Calculated properties

| formula | symmetry | system | theory | remark | result |
|---|---|---|---|---|---|
| tetragonal CaTiO3 | I4/mcm | +2.4% biaxial strain in the (001) plane, other dimensions held | SevenNet-l3i5 (machine-learned potential) | - | strain energy 14.33 meV per atom; mean in-plane stress (negative in compression) 7.971 GPa |
| TaNbWC3 | P3m1 | -0.75% uniaxial strain along [0001] | r²SCAN | - | strain energy 0.779 meV per atom; uniaxial stress σ (positive in tension) -3.221 GPa |
| ordered HgCl$_{0.5}$I$_{0.5}$ | I4mm, #107 | - | GLLB-SC | - | electron effective mass 0.35 m₀ |
| Al$_4$Sb$_3$Bi | Cm, #8 | at the lattice parameters of Ga$_4$Sb$_3$Bi | GGA-PBEsol | - | orientationally averaged effective hole mass (harmonic average) 0.169 m₀ |
| AlGaMgO$_4$ | R3m, #160 | at a pressure of 3 GPa | GGA-PBEsol | without LO-TO splitting | top zone-centre optical mode 724 cm⁻¹ |
| MoTiN$_2$ | R-3m, #166 | - | GGA-PBE | - | ΔE$_f$ -1.19 eV/atom |
| Ta$_2$Nb$_2$V$_2$C$_5$N | Pm, #6 | ε$_{biax}$ = -1% in the (001) plane | PET-OMat-S (machine-learned potential) | - | volume 11.2 A^3/atom |
| Ta$_2$SiS$_2$ | R-3m, #166 | ε$_{biax}$ = -1.5% in the (0001) plane | GGA-PBE | - | electronic density of states near the Fermi level (within about 0.2 eV) 0.409 states/eV per atom |
| FeSi-type ruthenium monosilicide | - | ε$_{biax}$ = -0.75% in the (001) plane | LDA | - | strain energy 1.524 meV per atom; mean in-plane stress (negative in compression) -2.578 GPa |
| Co$_3$Au | Pm-3m, #221 | - | optB88-vdW | - | calculated band gap 0.00 eV |
| Hf$_6$AlBSb | P-6, #174 | - | GGA-PBE | - | electronic density of states near the Fermi level (within about 0.2 eV) 0.457 states/eV per atom |
| ordered SnS$_{1.25}$Se$_{0.75}$ | Cm, #8 | - | GGA-PBE | doubtful: it includes the strain energy of another functional's geometry | ΔE$_f$ -0.35 eV/atom |